First-principles data

r2SCAN on r2SCAN+rVV10 geometries run on a free-standing (101) film of 5 cation layers cut from tetragonal (P42/nmc) HfO2, indexed on a 3.6 × 3.6 × 5.2 Å cell, with 1 NH3 taken up on each face per 45 Å² cell (remark: not checked against measurements) finished: bulk energy of the parent phase with respect to monoclinic P21/c bulk = 147.5 meV per cation
LDA on r2SCAN+rVV10 geometries run on Pbcn ZrO2 (001) slab in vacuum (4 cation layers), pristine surface, indexed using lattice parameters 5.0, 5.6 and 5.2 Å (remark: not checked against measurements) finished: bulk energy of the parent phase with respect to monoclinic P21/c bulk = 198.1 meV per cation
one-shot HSE06 on r2SCAN+rVV10 orbitals and geometries run on a free-standing (111) film of 2 cation layers cut from polar orthorhombic (Pca21) Hf0.5Zr0.5O2, polar axis c, Hf and Zr in alternate planes, in-plane lattice relaxed, with areas as cut, bare, faces named by its polarization as cut (remark: not checked against measurements) finished: bulk energy of the parent phase with respect to monoclinic P21/c bulk = 66.1 meV per cation